crystal & symmetry & method & remark & result \\
\hline
Cl6 Na2 Th1 & P4$_2$/mnm & r2SCAN+rVV10 & - & D$_{calc}$ 3.17 g cm⁻³; formation energy ΔE$_{cp}$ relative to the most competing phases 28 meV per atom; atomisation energy per atom 4.20 eV/atom \\
B2 S1 Se1 & R3m & HSE06+D3 & - & magnetization M 0.00 μB/atom \\
PbCd2Te4 & I-42m & HSE06 & - & calculated electronic band gap 0.00 eV \\
Ba4 Cu1 O12 Ti3 & C2/m & r2SCAN+U & the magnetic order is undecided & magnetization M 0.05 μB/atom \\